Simulation summary

Task: estimate the r²SCAN result for AgGa4Zn4 (space group I4/mmm, #139).
Answer: C_abs/V of a small sphere in water (400–700 nm) 3.9 μm²/μm³ and C_abs/V of a small sphere in water (700–1350 nm) 0.98 μm²/μm³

Q: What does r²SCAN give for Au3InSb2 (space group I4/mmm, #139)?
A: The calculated SOC-corrected band gap is 0.00 eV.

Q: What does r²SCAN give for Cr4MgSe8 (space group F-43m, #216)?
A: The Cr–Se nearest-neighbor distance is 2.50 Å and the Mg–Se nearest-neighbor distance is 2.50 Å.

Q: What does HSE06 give for MnFe3(PO4)4 (space group Pmn21)?
A: The largest magnitude of the magnetisation integrated over one Fe-centred atomic sphere is 4.02 Bohr magnetons and the largest magnitude of the magnetisation integrated over one Mn-centred atomic sphere is 3.28 Bohr magnetons.

Task: estimate the r²SCAN+rVV10 result for GaSe4Ta4Te4 (space group F-43m, #216).
Answer: volumetric mass density 8.31 g/cm³

Q: What does r²SCAN give for RaSrN4 (space group C2)?
A: The N_6d(EF) of Ra in states/(eV·Ra atom) is 0.079, the N_4d(EF) of Sr in states/(eV·Sr atom) is 0.059 and the N_2p(EF) of N in states/(eV·N atom) is 0.32.

Q: What does r²SCAN give for CaPtZn (space group P-62m, #189)?
A: The platinum 5d occupation number per atom is 9.5, the EF-referenced center of mass of the occupied Pt 5d partial DOS is -3.13 eV, the zinc 3d occupation number per atom is 10 and the EF-referenced center of mass of the occupied Zn 3d partial DOS is -7.27 eV.

Task: estimate the r²SCAN result for CuInTi3 (space group C2/m, #12).
Answer: density of states at the Fermi energy 0.51 per eV per atom